First-principles data

an O vacancy with added NH near the interface of HfO2/SiO2 on Si(001) (0.1 Å into the amorphous SiO2 from interface 1, the upper (001) face of Si against SiO2) was studied in HISS (remark: one site in one model; shallow levels aren't counted), where its stable charge across the gap of Si equals 0.00 e.
The reaction Br(g) → Br(surface) on initially bare Ag(111), after adsorbing 3.5 Br per nm² (0.86 nm² cell) was studied in RPBE//r2SCAN+rVV10 (remark: r2SCAN+rVV10 missed its lab check), where its mean reaction energy (from zero up to this coverage) equals -2.28 eV.
Within r2SCAN ΔSCF on r2SCAN+rVV10 geometries, a C atom (bonded to 2 H, C and Si) of intact adsorbed (3-aminopropyl)triethoxysilane on Ru(0001) fully covered with fcc-site H (adsorption density 0.63 nm⁻²) (remark: not checked against measurements; at best metastable, as a reacted form is lower) is found to have an initial-state part of the C 1s shift (relative to C bonded to 2 H, C and Si in gaseous APTES, after adding the adsorbate-free surface's work function) of 1.29 eV.
Within r2SCAN+rVV10, a Cl_{i} center in monoclinic As2Se3 (P21/c, #14) (remark: the guest may have taken a host atom's site; this charge state isn't settled) is found to have a Bader charge of the Cl atom (defect charge +3) of -0.47 e.
Within RPBE//rev-vdW-DF2, the reaction Al(CH3CH(CH2)CH3)3I* + Cu* → Al(CH3CH(CH2)CH3)2I* + Cu(CH3CH(CH2)CH3)* on Al/Cu-terminated η2-CuAl(001) (axes b < c < a) (remark: DFT didn't follow the whole path) is found to have an activation barrier from the separately adsorbed reactants of 0.73 eV.
A nearest-neighbor B_{C}–Si_{C} pair in 4H-SiC (4H polytype, charge 0, spin 1/2, on the quasi-cubic site of C and the quasi-cubic site of C, about C1 symmetry, nucleus: Si with 2 C at 1.85 Å, 1 B at 1.92 Å and 1 Si at 2.19 Å, 1.92 Å from the atom with the most spin) was studied in HSE06 (remark: the isotropic part lacks core polarization), where its isotropic ²⁹Si hyperfine coupling a equals -3.48 MHz and its axial ²⁹Si hyperfine coupling b (A∥ = a + 2b) equals -23.1 MHz.
Interstitial Fe in wurtzite GaN (P63mc) (net spin 4 μB at charge +2 and 3 μB at charge +1) was studied in DD-r2SCAN (remark: such values missed their lab check), where its relaxation energy (charge +2, from the geometry of charge +1) equals 0.65 eV, its Huang Rhys factor (charge +2, from the geometry of charge +1) equals 16, its effective phonon energy (charge +2, along the +2/+1 configuration coordinate) equals 36 meV, its relaxation energy (charge +1, from the geometry of charge +2) equals 0.70 eV, its Huang Rhys factor (charge +1, from the geometry of charge +2) equals 17 and its effective phonon energy (charge +1, along the +2/+1 configuration coordinate) equals 36 meV.
a single Au adatom on bare GaAs(110) was studied in PBEsol (remark: the same calculation in r2SCAN+rVV10 missed its lab check on barriers), where its hopping diffusion barrier in the easiest direction equals 0.041 eV and its hopping diffusion barrier in the second easiest direction equals 0.874 eV.
Within r²SCAN, an O atom (bonded to 2 Ga; to 3 Ga without the defect; 2.42 Å from the defect) at an O vacancy (charge +2; the missing O was bonded to 3 Ga; nearest metals Ga at 1.9 Å, Ga at 2.8 Å, Ga at 2.9 Å, Ga at 3.1 Å and Ga at 3.6 Å) in amorphous gallium-zinc oxide (5:1 Ga:Zn) (remark: such values missed their lab check; a learned potential made the glass; includes a lasting rearrangement of the glass) is found to have a quadrupole coupling C_Q of ¹⁷O of 5.63 MHz and a field-gradient asymmetry η of 0.54.
a VN(001)/P4mm-KNbO3(001)/VN(001) capacitor under short-circuit boundary conditions (16 cation planes thick, ending in NbO2 below and KO above, rock-salt VN strained to fit the film, started as one domain, polarized away from the top interface) was studied in LDA on r2SCAN+rVV10 geometries (remark: not checked against measurements; sensitive to the k-mesh; carriers spilled into the film in r2SCAN+rVV10, so barriers and fields reflect a pinned band edge, not the interface), where its out-of-plane electric field in the film (negative if it opposes the polarization) equals 0.7 MV/cm.
Within RPBE//rev-vdW-DF2, the reaction Rh(EtCp)(cod)* → Rh(cyclo[CCH2CH2CHCHCH2CH2CH])(EtCp)* + H* on Rh(100) (cod: 1,5-cyclooctadiene) (remark: the path may rise further; only an estimate, as no saddle converged; further bonds break past the saddle) is found to have an energy of the transition state relative to the gas-phase reactant of 0.19 eV.
Within HSE06, a Nb_{Y} center in rhombohedral YOF (atoms exchanged with reservoirs of the pure elements) (remark: a hybrid suits this metal reservoir poorly; not checked against measurements) is found to have a formation energy with Fermi level at valence band top (charge -3) of 23.58 eV.
Ir at the coincidence interface of Mo(001) with TiN(001) (one solute atom per 0.79 nm², matched at 8:9 surface cells, rotated by 45°, TiN strained by -0.7% and -0.7%) was studied in PBEsol (remark: not checked against measurements; an idealized interface, with no sites tried inside the TiN), where its segregation energy from a substitutional site in bulk Mo (negative if bound) (most stable site) equals -2.36 eV.
Within PBE0-D3(BJ)/SMD//B3LYP-D4 with 12 explicit outer waters, the reaction [TeO(OH)2(H2O)2] + H3PO4 ⇌ [Te(H2PO4)(OH)3(H2O)] + H2O in aqueous solution (ligand, in any protonation state: phosphate) (remark: not checked against measurements, and ωB97M-V/SMD's mean absolute error on binding constants is 2.5 log units) is found to have a log10 of the equilibrium constant at 25 °C of -1.1.
Within r2SCAN+rVV10, w-Al0.67Sc0.33N:(Si,C) with Si substituting 2.08% of cations and C substituting 2.08% of anions (stress-free, one Al31Sc16SiCN47 SQS, most favourable unconstrained ferroelectric reversal path identified in a cell of 48 f.u.) is found to have a volume per cation site (at the transition state) of 23.26 Å³, a c/a ratio (at the transition state) of 1.521 and a computed band gap (at the transition state) of 3.0 eV.
Within DD-r2SCAN, C on O's site next to a vacancy of O in monoclinic HfO2 (P21/c) (on the O site with 4 Hf neighbours at a mean 2.20 Å and the O site with 3 Hf neighbours at a mean 2.08 Å, net spin 0 μB at charge +2 and 1 μB at charge +1, in a metastable form at charge +1) (remark: it has rearranged away from the named sites; one charge is never the lowest (negative U)) is found to have a mass-weighted displacement ΔQ between the charge states (+2/+1) of 5.16 amu^½ Å and a largest displacement of an atom between the charge states (+2/+1) of 0.69 Å.
gaseous Sn(NEtMe)4 (name: tetrakis(ethylmethylamido)tin) was studied in G0W0@ωB97X-D3(BJ)//ωB97X-D3(BJ) (remark: not checked against measurements), where its binding energy of occupied level 2 (counted from the highest, with levels of like energy grouped) equals 8.0 eV, its binding energy of occupied level 3 (counted from the highest, with levels of like energy grouped) equals 8.6 eV, its binding energy of occupied level 4 (counted from the highest, with levels of like energy grouped) equals 10.9 eV, its binding energy of occupied level 5 (counted from the highest, with levels of like energy grouped) equals 11.3 eV, its binding energy of occupied level 6 (counted from the highest, with levels of like energy grouped) equals 12.1 eV and its binding energy of occupied level 7 (counted from the highest, with levels of like energy grouped) equals 12.3 eV.
Within HSE06 at r2SCAN's lattice, a nearest-neighbor Ti_{Hf}–H_{i} pair in ordered Hf0.5Zr0.5O2 (Pc, #7) (polar orthorhombic phase, Hf and Zr in alternate (001) planes, charge 0, C1 symmetry, local vibrational mode: the highest of 3, mainly a stretch of O-H) is found to have a harmonic wavenumber of 3686 cm-1.
A hydroxyl's O at an O vacancy holding two H (charge +2) in amorphous In2O3 (a-In2O3) was studied in r2SCAN ΔSCF (remark: a learned potential made the glass; without the cell's charged background, about 0.2 eV higher per unit of positive charge), where its core-level O 1s binding-energy shift (relative to its element's mean in the defect-free film, mean over 7 sites) equals 1.98 eV, its core-level O 1s binding-energy shift (relative to its element's mean in the defect-free film, lowest of 7 sites) equals 1.49 eV and its core-level O 1s binding-energy shift (relative to its element's mean in the defect-free film, highest of 7 sites) equals 2.65 eV.
an intermediate of the gas-phase ligand exchange Ni(dmap)2 + AlH3 → NiH(dmap) + AlH2(dmap) (singlet, with both the old and the new bonds, off the path; dmap: 1-dimethylamino-2-propoxide) was studied in PW6B95-D3(BJ)//ωB97X-D3(BJ) (remark: not checked against measurements; spin-contaminated), where its enthalpy at 298 K relative to the separated reactants equals -170.2 kJ/mol.
P_{i} diffusion in CoSi (P213, #198) (resting configuration: P substitutes for Si and expels it, in P2 gas at 1 bar, ideal dilute solution without compound formation) was studied in r2SCAN + harmonic transition-state theory (remark: not checked against measurements; one hop wasn't confirmed by a DFT saddle, so a barrier may be higher; reaching this path from the most stable site may cost more), where its log10 of the permeability in atoms/(m s) (100 °C) equals -61.4, its log10 of the permeability in atoms/(m s) (400 °C) equals -26.3 and its log10 of the permeability in atoms/(m s) (800 °C) equals -10.0.
Within LDA, a parallel bilayer of H-WTe2 sliding from AbA BcB to AbA CaC stacking (sites lettered from the bottom, anions in capitals) (remark: not checked against measurements) is found to have a lattice constant (fixed at the lone layer's) of 3.475 Å, a change in the electrostatic potential step (vacuum above minus below) of 133.0 mV, a switchable 2D polarization (half the magnitude of the change in the vertical dipole per area) of 0.589 pC/m, a sliding barrier of 24.72 meV per unit cell, a sliding barrier per area of 2.365 meV/Å² and a peak interlayer shear stress of 605 MPa.
Ni at the coincidence interface of Mo(110) with N-terminated wurtzite AlN(000-1) (substituting on the most compressed Mo site, one solute atom per 0.84 nm², matched at 6:5 surface cells, rotated by 19.5°, AlN strained by 1.4% and -0.6%) was studied in r²SCAN (remark: not checked against measurements; an idealized interface, with no sites tried inside the AlN), where its segregation energy from a substitutional site in bulk Mo (negative if bound) equals -0.89 eV.
Mo replacing Si at the Σ5 (310) symmetric tilt boundary about [001] in fluorite-structured NiSi2 (energetically preferred site, 0.92 nm² of boundary area per solute atom) was studied in r²SCAN, where its shortest Mo-Si distance from the solute equals 2.43 Å, its shortest Mo-Ni distance from the solute equals 2.70 Å, its Bader charge of the Mo solute equals 0.39 e and its Voronoi volume of the Mo solute equals 13.0 Å³.